Simulation summary

SrPtSi [#198], r2SCAN-optimized geometry; r²SCAN + spin-orbit coupling + Boltzmann transport with a constant mean free path (remark: the same calculation in r2SCAN missed its lab check); apparent carrier density from the size of the mean Hall coefficient at 295 K: 0.571 ×10²² cm⁻³; Hall mobility at 295 K per nm of mean free path: 2.57 cm²/(V s)
ZrPtGa [#189], r2SCAN-optimized geometry; r²SCAN + spin-orbit coupling + Boltzmann transport with a constant mean free path (remark: the same calculation in r2SCAN missed its lab check; so anisotropic that a polycrystal's value can lie far from the mean; numerically unsure, as it hardly conducts in one direction); apparent carrier density from the size of the mean Hall coefficient at 295 K: 1.56 ×10²² cm⁻³
Ca4Ni4Ge3 [Cmcm], r2SCAN structure, axes a < b < c; r²SCAN + spin-orbit coupling + Boltzmann transport with a constant mean free path (remark: the same calculation in r2SCAN missed its lab check; so anisotropic that a polycrystal's value can lie far from the mean); apparent carrier density from the size of the mean Hall coefficient at 295 K: 1.02 ×10²² cm⁻³; Hall mobility at 295 K per nm of mean free path: 2.82 cm²/(V s)
SrAu2 [#74], r²SCAN geometry, a < b < c setting; r²SCAN + Boltzmann transport with a constant mean free path (remark: this method missed its lab check); apparent carrier density from the size of the mean Hall coefficient at 295 K: 2.06 ×10²² cm⁻³; Hall mobility at 295 K per nm of mean free path: 1.55 cm²/(V s)
TaNi3 [#59], DFT-r2SCAN optimised structure, a_0 < c_0 < b_0; PBEsol + Boltzmann transport with a constant mean free path (remark: the same calculation in r2SCAN missed its lab check; so anisotropic that a polycrystal's value can lie far from the mean); apparent carrier density from the size of the mean Hall coefficient at 295 K: 5.16 ×10²² cm⁻³; Hall mobility at 295 K per nm of mean free path: 0.908 cm²/(V s)
Nb3Si2 [#127], r2SCAN-optimized geometry; LAK + Boltzmann transport with a constant mean free path (remark: the same calculation in r2SCAN missed its lab check); apparent carrier density from the size of the mean Hall coefficient at 295 K: 2.64 ×10²² cm⁻³; Hall mobility at 295 K per nm of mean free path: 1.80 cm²/(V s)
LuOsB2 [Pnma], r2SCAN structure, axes b < a < c; r²SCAN + spin-orbit coupling + Boltzmann transport with a constant mean free path (remark: the same calculation in r2SCAN missed its lab check); apparent carrier density from the size of the mean Hall coefficient at 295 K: 2.72 ×10²² cm⁻³; Hall mobility at 295 K per nm of mean free path: 0.516 cm²/(V s)
Cs5Hg19 [I4/m], r2SCAN structure; PBEsol + Boltzmann transport with a constant mean free path (remark: the same calculation in r2SCAN missed its lab check); apparent carrier density from the size of the mean Hall coefficient at 295 K: 0.233 ×10²² cm⁻³; Hall mobility at 295 K per nm of mean free path: 6.00 cm²/(V s)